Computed values

formula	symmetry	case	functional	calculated band gap [eV]
TaNbO5	Pm	+1.5% biaxial strain in the (001) plane	TPSS	1.63